DFT results

| Formula | Space group | Case | Method | Remark | Substitution energy [eV] |
|---|---|---|---|---|---|
| zinc-blende GaN | F-43m | C substituting for N, 1 in 16 | GGA-PBE | doubtful | 3.25 |
| B2Al3P4As | R3m | O substituting for P (site 2 of 4), 1 in 16 | GGA-PBEsol | doubtful | -2.72 |
| ordered Sn0.2Si0.8C | No. 160 | As(C) (site 3 of 5), 1-in-20 replacement | GGA-PBEsol | doubtful: it includes the strain energy of another functional's geometry | 2.24 |
| wolframite-type scandium tantalate | - | Zr(Sc), 1-in-4 replacement | GGA-PBEsol | doubtful: it includes the strain energy of another functional's geometry | 1.86 |
| chalcopyrite-type NaPN2 | - | Ge(P), 1-in-8 replacement | GGA-PBEsol | - | 3.50 |
| HgTi3 | Pm-3m | Cd substituting for Hg, 1 in 8 | DFT-LDA | - | 0.56 |
| rock-salt sodium fluoride | - | Pb(Na), 1-in-16 replacement | PET-OMat-S (machine-learned potential) | - | 4.19 |
| VGe3 | No. 223 | Si(Ge), 1-in-24 replacement | SevenNet-0 (machine-learned potential) | - | -0.13 |
| Ta3CrSe8 | - | As(Se) (site 3 of 4) in a sheet, 1-in-24 replacement | DFT-LDA | doubtful | 1.09 |
| ordered Ge0.75Si0.25 | No. 160 | Bi(Ge) (next to 4 Ge), 1-in-21 replacement | GGA-PBEsol | doubtful: it includes the strain energy of another functional's geometry | 1.31 |
| ordered TaWSe2.5Te1.5 | No. 156 | As(Se) (site 2 of 5), 1-in-15 replacement | r2SCAN+rVV10 | doubtful: it includes the strain energy of another functional's geometry | 1.78 |
| ordered SnSi1.5Ge0.5C2 | No. 8 | B(C) (site 4 of 4), 1-in-12 replacement | AM05 | doubtful: it includes the strain energy of another functional's geometry | -0.40 |
| Ge5Si | No. 4 | B(Si), 1-in-4 replacement | PET-OMat-S (machine-learned potential) | - | 0.81 |
| 2H-molybdenum disulfide | No. 194 | As(S), +1.5% (0001) epitaxial strain, dopant fraction 1/16 | PET-OMat-S (machine-learned potential) | doubtful: it includes the strain energy of another functional's geometry | 1.66 |
| Ge5SiC2 | P3m1 | Ga substituting for Ge (next to 3 Ge and 1 Si), 1 in 20 | DFT-LDA | doubtful: it includes the strain energy of another functional's geometry | -0.25 |
| TiTaC2 | No. 166 | P(C), 1-in-14 replacement | MACE-MPA-0 (machine-learned potential) | - | 0.90 |
| NbMoSe3Te | No. 156 | As(Se) (site 1 of 3), 1-in-12 replacement | r2SCAN+D3(BJ) | doubtful: the cells may differ in a second way, such as a distortion that only some of them made, so their differences needn't come from the stated change | 1.25 |
| IrRh2Sn | No. 139 | Ru(Ir), 1-in-8 replacement | PET-OMAD-S (machine-learned potential) | - | 0.07 |
| AgCl | R-3m | S substituting for Cl, under +2.4% of biaxial strain in the (111) plane, 1 in 16 | GGA-PBEsol | - | 1.07 |
| Hf3ZrN4 | Pm-3m | C substituting for N (next to 6 Hf), 1 in 16 | MACE-MPA-0 (machine-learned potential) | - | 1.04 |
| ordered In0.4Ga0.2Al0.4As | No. 8 | Si(As) (next to 1 Al and 3 In), 1-in-15 replacement | revPBE | doubtful: it includes the strain energy of another functional's geometry | 1.54 |
| FeOCl | P2/c | Sn substituting for Fe, 1 in 12 | rev-vdW-DF2 | - | -0.78 |
| Hf4C3N | No. 166 | S(C) (site 2 of 2), 1-in-12 replacement | r2SCAN meta-GGA | doubtful | 0.30 |
| Ge2Sb4SeTe7 | P1 | Bi substituting for Sb (site 3 of 4), 1 in 8 | r2SCAN+rVV10 | - | -0.29 |